Computed values

formula & symmetry & system & functional & remark & result \\
\hline
orthorhombic In$_2$Al$_3$P$_3$As$_2$ & Imm2, no. 44 & Al-site Zn (Zn$_\text{Al}$) (site 2 of 3), 1-in-15 replacement & r2SCAN & - & lattice constant a 4.016 Å; lattice constant b 4.054 Å; lattice constant c 28.74 Å; mean distance from the doped site to its 4 nearest neighbours 2.408 Å; change in volume per atom -0.073 % \\
Mg2ZnCdTeSe3 & Cm & - & r2SCAN & - & mean distance from Te to its 4 nearest neighbours 2.718 Å \\
triclinic Cd$_2$SnGePSb$_3$ & P1, no. 1 & - & r2SCAN & - & mean distance from Ge to its 4 nearest neighbours 2.587 Å \\
LaRhSn2 & C2/m & Ba substituting for La (14-fold site), 1 in 8 & vdW-DF3-opt2 & doubtful: it includes the strain energy of another functional's geometry & substitution energy 0.56 eV \\
hexagonal Cu$_2$Si & P-62m, no. 189 & - & PBEsol & - & volume 11.9 Å³/atom \\
Mg2CoRhSi & Pmc21 & - & HSE06 & doubtful: it includes the strain energy of another functional's geometry & formation energy -0.40 eV/atom \\
rhombohedral YIn$_3$Te$_4$ & R-3m, no. 166 & neutral In self-interstitial (In$_\text{i}$), 32-atom supercell, referenced to the pure elements & r²SCAN+SOC & doubtful: it includes the strain energy of another functional's geometry & formation energy 0.90 eV \\
SrHf2N3 & C2/m & F substituting for N (4-fold site), 1 in 15 & r2SCAN & - & density of states within about 0.4 eV of the Fermi level 0.249 states/eV per atom \\
orthorhombic Y$_4$As$_3$Sb & Cmmm, no. 65 & - & r2SCAN & - & density of states within about 0.4 eV of the Fermi level 0.099 states/eV per atom \\
trigonal HfZr$_2$TiN$_4$ & P3m1, no. 156 & neutral N vacancy defect (Vac$_\text{N}$) (next to 3 Hf and 3 Zr), 32-atom supercell, referenced to the pure elements & PET-OMAD-S (machine-learned potential) & - & formation energy 3.44 eV \\
orthorhombic TaNb$_{11}$ (001) surface & Immm, no. 71 & 14.8 Å slab & PBEsol & - & surface energy 2.60 J/m2 \\
Al5P3As2 & C2 & (100) surface, 13.2 Å film & HSE06 & - & computed smallest direct gap 1.318 eV \\
rhombohedral HfTeH$_2$ & R3m, no. 160 & - & HSE06 & - & computed band gap 0.82 eV \\
orthorhombic Ga$_5$AlN$_6$ & Pmm2, no. 25 & neutral F at an interstitial site (F$_\text{i}$), 48-atom supercell, referenced to the pure elements & r²SCAN+D4 & - & formation energy 1.03 eV \\
rhombohedral Sb$_2$STe$_2$ & R-3m, no. 166 & - & TM & doubtful: it includes the strain energy of another functional's geometry & formation energy -0.21 eV/atom \\
Fe$_3$Ga$_2$ & - & slab cut parallel to the (10-11) plane, thickness: approx. 8 Å & r2SCAN & - & magnetic moment 1.44 μB/atom \\
Ga5PAs2Sb2 & I-4m2 & (100) surface, 4.1 Å film & optB88-vdW & - & electron affinity 4.16 eV \\
orthorhombic Ga$_7$NiSb$_8$ & Fmm2, no. 42 & dopants on nearby sites & r2SCAN & - & shortest distance between the two Ni atoms 4.148 Å \\
Sc$_4$FeCo$_3$ & - & slab cut parallel to the (100) plane, ~9 Å thick ({110} of the parent cubic lattice), outermost Co replaced by Ru & r2SCAN & - & density of states within about 0.2 eV of the Fermi level 0.571 states/eV per atom; spin polarisation near the Fermi level -16.63 %; largest spin moment on one atom 2.464 μB \\
orthorhombic Mg$_4$CuSe$_5$ & Immm, no. 71 & - & PBEsol & - & volume 19.5 Å³/atom \\
tetragonal Np$_2$Se$_5$ & P4$_2$/nmc, no. 137 & Se-site Sb (Sb$_\text{Se}$) (4-fold site), Sb doping level: 5% & LDA & - & density of states within about 0.4 eV of the Fermi level 1.933 states/eV per atom; spin polarisation near the Fermi level 86.08 %; net spin moment of the cell 25.05 μB; largest spin moment on one atom 3.233 μB \\
tetragonal Cu$_2$TlAlSe$_4$ & I-42m, no. 121 & Cu-site Ni (Ni$_\text{Cu}$), 1-in-8 replacement & SOGGA11 & doubtful: the moment doesn't fit the electron count, so bands are partly filled on this k-mesh & net spin moment of the cell 1.305 μB; largest spin moment on one atom 0.824 μB \\
tetragonal Fe$_4$Rh$_5$Zn & P4/mmm, no. 123 & - & PET-OMat-S (machine-learned potential) & - & formation energy -0.12 eV/atom \\
trigonal Hf$_3$CrAl$_2$C$_2$ & P3m1, no. 156 & neutral O at an interstitial site (O$_\text{i}$), periodic cell with 32 atoms & PBEsol+DMFT & - & largest lasting moment of a d shell in the paramagnet 1.183 μB; largest instantaneous moment of a d shell 2.325 μB \\